Simulation summary

When cesium hexabromoselenate (P-3m1) is calculated with optB86b-vdW, the theoretical band gap is 1.68 eV.
We ran GW (G0W0 from r²SCAN) on PdTeS (P21) (start: r²SCAN) and found that its theoretical band gap is 1.10 eV.
When Bi2Ni5O12 (C2/m) is calculated with r²SCAN+rVV10, the theoretical band gap is 0.35 eV.
We ran HSE06 on Cs2HBr (R-3m) and found that its theoretical band gap is 4.07 eV.
When H2O2Cl4 (P21/c) is calculated with r²SCAN+D3, the theoretical band gap is 2.68 eV.
We ran r²SCAN+rVV10 on rubidium disulfide (Immm) and found that its theoretical band gap is 1.93 eV.
When aluminum tin telluride (Al2SnTe4) (C2/c) is calculated with r²SCAN+rVV10, the theoretical band gap is 1.63 eV.
We ran HSE06 on InPb2SbO6 (R3) and found that its theoretical band gap is 3.02 eV.
When α-quartz germanium dioxide (P3121) (spin-unpolarized) is calculated with r2SCAN, the theoretical band gap is 4.08 eV. Experimentally, GeO2 (hexagonal, quartz type, P3121) has a band gap of 6.6 eV.
We ran r2SCAN on AlEuTeO6 (P312) and found that its theoretical band gap is 0.56 eV.
When uranium hafnium nitride (UHf4N5) (R-3m) is calculated with r2SCAN, the theoretical band gap is 0.00 eV.
When TiNa2GeO5 (P4/nmm) is calculated with HSE06, the theoretical band gap is 5.33 eV.
When WFeO4Br (Imm2) is calculated with r²SCAN+U+rVV10, the theoretical band gap is 2.04 eV.
We ran HSE06 on manganese nickel nitride (P4/nmm) and found that its theoretical band gap is 0.00 eV.
When barium scandium aluminum telluride (Ba2ScAlTe5) (Cmc21) is calculated with DD-RSH-CAM with spin-orbit coupling, the theoretical band gap is 1.67 eV.
When iron aluminate (I41/amd) is calculated with r2SCAN, the theoretical band gap is 0.68 eV.